Task: estimate the r2SCAN+U result for CsRb2UO4 (C2/m, No. 12).
Answer: average volume per atom 21.0 A^3/atom

Task: estimate the DFT-r2SCAN result for LaCo2Ga5 (Immm, No. 71).
Answer: average volume per atom 16.8 A^3/atom

Task: estimate the r2SCAN+U result for Ce4FeO10 (P2/c, No. 13).
Answer: average volume per atom 12.7 A^3/atom

Task: estimate the DFT-r2SCAN result for Li2ScInS4 (P2/m, No. 10).
Answer: average volume per atom 18.4 A^3/atom

Task: estimate the DFT-r2SCAN result for RbPu2O7 (Imma, No. 74).
Answer: average volume per atom 17.0 A^3/atom

Task: estimate the DFT-r2SCAN result for Cu5As (Cmmm, No. 65).
Answer: average volume per atom 12.3 A^3/atom

Q: What does DFT-r2SCAN give for AgAu7In2Bi2 (C2/m, No. 12)?
A: The average volume per atom is 22.2 A^3/atom.

Task: estimate the DFT-r2SCAN result for Sc2Ti4Cu3N3 (C2/c).
Answer: average volume per atom 12.9 A^3/atom